Computed values

Crystal  Space group  Method  Remark  Result
ordered Cs0.5Rb0.5NaS  No. 99  MS2  -  harmonic average of the effective mass of holes over crystal directions 1.405 m₀
RbK2LaI6  No. 146  MS0  doubtful  harmonic average of the effective mass of holes over crystal directions 7.170 m₀
ordered Ga0.75Al0.25Sb0.75As0.25  No. 8  HISS  -  harmonic average of the effective mass of holes over crystal directions 0.148 m₀; VRH shear modulus G 41.14 GPa; Hill-averaged Young's modulus 101.6 GPa; frequency of the highest optical mode at Γ in the computed cell 346.4 cm⁻¹; Poisson's ratio (Hill) 0.235; empirical Vickers hardness estimate 6.212 GPa
BiGaF6  R-3  DFT (PBEsol)  -  harmonic average of the effective mass of holes over crystal directions 1.982 m₀; VRH shear modulus G 19.14 GPa; Hill-averaged Young's modulus 38.80 GPa; elastic stiffness coefficient c11 33.84 GPa; elastic stiffness coefficient c12 -13.27 GPa
Fr6H2Br3Cl  No. 8  DFT (PBEsol)  doubtful  harmonic average of the effective mass of holes over crystal directions 5.562 m₀
ordered In0.5Al0.5Sb0.25As0.75  No. 8  SCAN+rVV10  -  harmonic average of the effective mass of holes over crystal directions 0.136 m₀
Li2TiF6  Fm-3m  DFT (PBEsol)  doubtful  harmonic average of the effective mass of holes over crystal directions 3.108 m₀
Sb2BiPTe2Se4  No. 8  SCAN+rVV10  doubtful  harmonic average of the effective mass of holes over crystal directions 0.242 m₀
Ba2PbSnO6  No. 12  DFT (r2SCAN)  doubtful  harmonic average of the effective mass of holes over crystal directions 1.732 m₀
Ra2SrCaBr8  C2/m  DFT (r2SCAN)  doubtful  harmonic average of the effective mass of holes over crystal directions 1.162 m₀
BaBi2ZrO6  No. 148  SCAN+rVV10  doubtful  harmonic average of the effective mass of holes over crystal directions 1.402 m₀
Zn2In2O5  No. 160  DFT (r2SCAN)  -  harmonic average of the effective mass of holes over crystal directions 1.928 m₀
CsNO2 (cesium nitrite)  No. 44  AM05  doubtful  harmonic average of the effective mass of holes over crystal directions 2.798 m₀
ordered Mg0.25Zn0.75WO4  No. 3  DFT-LDA  doubtful  harmonic average of the effective mass of holes over crystal directions 2.641 m₀
Al3BP3Sb  No. 38  TASK  -  harmonic average of the effective mass of holes over crystal directions 0.268 m₀
MgHgZn2Se4  P3m1  DFT (r2SCAN)  -  harmonic average of the effective mass of holes over crystal directions 0.307 m₀